DFT results

DFT (r2SCAN) gives TiNiSi-type MnNiSi a formation energy per atom of -0.53 eV per atom. DFT (r2SCAN) predicts that Ba₃Rh₄Sn₄ (I-43m, cubic) has a formation energy per atom of -0.67 eV per atom. DFT (r2SCAN) gives Lu₃NiRh₂ (P4/mmm, tetragonal) a formation energy per atom of -0.81 eV per atom. r2SCAN+rVV10 gives Zn₃TeS₂ (Cc, monoclinic) a formation energy per atom of -0.79 eV per atom. r2SCAN+rVV10 gives Zr₃O₂ (P6₃/mmc, hexagonal) (nonmagnetic calculation) a formation energy per atom of -2.24 eV per atom. DFT (r2SCAN) predicts that NaYP₂O₇ (P2₁/m, monoclinic) has a formation energy per atom of -2.86 eV per atom. r2SCAN+rVV10 predicts that GdSiCl (P-3m1, trigonal) has a formation energy per atom of -1.58 eV per atom. r2SCAN+rVV10 predicts that LiCuInGaTe₄ (I-4, tetragonal) has a formation energy per atom of -0.52 eV per atom. r2SCANh predicts that Ag₁₈BiIn₈Al₉O₃₆ (P-3m1, trigonal) has a formation energy per atom of -1.58 eV per atom. hybrid DFT (HSE06) gives ordered In₁.₅Ga₀.₅O₃ (R-3, rhombohedral) a formation energy per atom of -1.69 eV per atom. DFT (r2SCAN) predicts that YTi4N6 (Cmcm) has a formation energy per atom of -1.83 eV per atom. DFT (r2SCAN) gives K₂Zn₂O₃ (P2₁/c, monoclinic) a formation energy per atom of -1.55 eV per atom.